The full screw dislocation in InP (indium phosphide) [F-43m, no. 216] (Burgers vector 1/2⟨110⟩, line along ⟨110⟩, core structure: shuffle set, in the middle of a six-membered ring, dipole array with cores 20 Å apart) was studied in dielectric-dependent r2SCAN hybrid on r2SCAN geometries (remark: the same calculation in r2SCAN missed its lab check; the lowest core is split in two, so its energy depends on the cell), where its excess core energy per unit length over the most stable r2SCAN core structure equals 0.025 eV/Å.